According to r²SCAN+rVV10//rev-vdW-DF2, the reaction Rh(C2H4)2(acac)* → Rh(CH3C(O)CHC(CH2)O)(C2H4)2* + H* on Rh(111) precovered with 6.4 CH3 per nm² (1.57 nm² cell, acac: acetylacetonate) (remark: the same calculation in rev-vdW-DF2 missed its lab check on clean surfaces' barriers; the barrier may be too high, as the path starts above the reactants' lowest state; the slab's lower magnetic state isn't used; it binds differently on the clean surface) has a coverage-induced shift of the transition-state energy from its clean-surface value, both relative to the gas phase of 2.40 eV.
According to rev-vdW-DF2, the reaction Ir(EtCp)(chd)* → Ir(EtCp)* + chd* on Ir(211) precovered with 7.7 NH per nm² (1.82 nm² cell, chd: 1,3-cyclohexadiene) (remark: this method missed its lab check on clean surfaces' barriers; the barrier may be too high, as the path starts above the reactants' lowest state; it binds differently on the clean surface; the clean surface's value is doubtful) has a coverage-induced shift of the transition-state energy from its clean-surface value, both relative to the gas phase of 3.41 eV.
At the RPBE//rev-vdW-DF2 level, the reaction MoO2(acac)2* → MoO2(CH3C(O)CC(CH3)O)(acac)* + H* on Mo(110) precovered with 14.3 Zn per nm² (1.75 nm² cell, acac: acetylacetonate) (remark: it binds differently on the clean surface) shows a coverage-induced shift of the transition-state energy from its clean-surface value, both relative to the gas phase of 4.47 eV.
At the r²SCAN+rVV10//rev-vdW-DF2 level, bond cleavage in HCOOH* yielding CHOH* and O* on the (10-15) facet of Ru after preadsorption of 1.8 C5H4Et per nm² (1.69 nm² cell) (remark: the same calculation in rev-vdW-DF2 missed its lab check on clean surfaces' barriers; the clean surface was searched harder than the layer; the clean surface's cell may differ in width) shows a coverage-induced shift of the transition-state energy from its clean-surface value, both relative to the gas phase of 0.11 eV.
At the r²SCAN+rVV10//rev-vdW-DF2 level, the reaction SiH3CH3* → CH3* + SiH3* on Co/Si-terminated CoSi(100) precovered with 6.8 CH3 per nm² (1.17 nm² cell) (remark: the same calculation in rev-vdW-DF2 missed its lab check on clean surfaces' barriers; the layer rearranges into a higher form than its reference, and a lower one may exist; the clean surface was searched harder than the layer; the slab's lower magnetic state isn't used; the clean surface's value is doubtful) shows a coverage-induced shift of the transition-state energy from its clean-surface value, both relative to the gas phase of 1.41 eV.